Simulation summary

Task: estimate the r2SCAN result for CaCd2K2Te4 (space group C2/m, no. 12).
Answer: E_form -1.13 eV/atom

Q: What does LDA give for AlN3Sc2 (space group Cmcm, no. 63) (remark: doubtful: it includes the strain energy of another functional's geometry)?
A: The E_form is -1.97 eV/atom.

Task: estimate the MACE-MPA-0 (machine-learned potential) result for Ge4HfTa2V4Zr (space group I4mm, no. 107).
Answer: E_form -0.50 eV/atom

Q: What does r2SCAN give for GeInN2Nb4 (space group P-6m2, no. 187)?
A: The E_form is -0.71 eV/atom.

Q: What does r2SCAN give for ScPtAu (space group I4mm)?
A: The E_form is -0.99 eV/atom.

Q: What does r2SCAN give for Ba2O6SbV (space group Fm-3m, no. 225)?
A: The E_form is -2.57 eV/atom.

Task: estimate the r2SCAN result for PtSnTe4 (space group Imma, no. 74).
Answer: E_form -0.27 eV/atom

Q: What does LDA give for Ca2GeO6Si (space group Pmc2_1, no. 26) (remark: doubtful: it includes the strain energy of another functional's geometry)?
A: The E_form is -2.97 eV/atom.

Task: estimate the HSE06 result for AsGa4P3 (space group P3m1, no. 156).
Answer: E_form -0.49 eV/atom

Q: What does r2SCAN+rVV10 give for Br3CdPZn2 (space group Pm, no. 6)?
A: The E_form is -0.87 eV/atom.

Task: estimate the PBEsol result for LaNSc2 (space group R-3m, no. 166).
Answer: E_form -0.95 eV/atom

Task: estimate the rVV10 result for Ge2SSe3 (space group C2/m, no. 12).
Answer: E_form -0.12 eV/atom

Q: What does rSCAN give for GaAlP2 (space group R3m)?
A: The E_form is -0.64 eV/atom.

Q: What does PET-MAD-S 1.6 (machine-learned potential) give for Li2CdSnTe3Se (space group Cm)?
A: The E_form is -0.75 eV/atom.

Q: What does optPBE-vdW give for AlPd8 (space group I4/mmm, no. 139)?
A: The E_form is -0.30 eV/atom.

Task: estimate the rMS-RPBEl result for B2Fe2In (space group Cmmm, no. 65) (remark: not the ground state).
Answer: E_form -0.09 eV/atom

Q: What does MACE-MPA-0 (machine-learned potential) give for MoNi10V (space group P-1, no. 2)?
A: The E_form is -0.10 eV/atom.

Q: What does PET-OMat-S (machine-learned potential) give for Ag2S2Se2SnZn (space group Fmm2, no. 42)?
A: The E_form is -0.37 eV/atom.

Task: estimate the r2SCAN result for AlInTe2 (space group I4/mcm, no. 140).
Answer: E_form -0.47 eV/atom

Q: What does LDA give for CaMg4Si2Sn2Sr (space group Amm2, no. 38) (remark: doubtful: it includes the strain energy of another functional's geometry)?
A: The E_form is -0.38 eV/atom.

Task: estimate the LDA result for B3N4Sc (space group P-43m, no. 215).
Answer: E_form -0.97 eV/atom

Task: estimate the r2SCAN result for Mn2Fe2Ni (space group I4mm).
Answer: E_form 0.03 eV/atom

Q: What does MS-B86bl give for CCuMo2 (space group P6_3/mmc, no. 194)?
A: The E_form is 0.16 eV/atom.

Q: What does PET-OMat-S (machine-learned potential) give for GaIn2P2Sb (space group I-4m2, no. 119)?
A: The E_form is -0.17 eV/atom.

Q: What does LDA give for Al2B3N4P (space group Imm2)?
A: The E_form is -1.03 eV/atom.

Q: What does SCAN+rVV10 give for AlNaTe2 (space group I4/mcm, no. 140)?
A: The E_form is -0.76 eV/atom.

Task: estimate the WC result for As2Ge2ScZr (space group P4mm, no. 99).
Answer: E_form -0.74 eV/atom

Task: estimate the PBEsol result for TiV2N (space group P4/nmm).
Answer: E_form -0.99 eV/atom

Q: What does LDA give for CuGaNiPd (space group I-4m2, no. 119)?
A: The E_form is -0.39 eV/atom.

Q: What does RPA@r2SCAN give for AsCdSb (space group P3m1, no. 156)?
A: The E_form is 0.08 eV/atom.

Q: What does WC give for Ga3MoZn3 (space group R-3m, no. 166) (remark: doubtful: it includes the strain energy of another functional's geometry)?
A: The E_form is -0.07 eV/atom.

Task: estimate the AM05 result for Au2BaCa (space group P4/mmm, no. 123).
Answer: E_form -0.64 eV/atom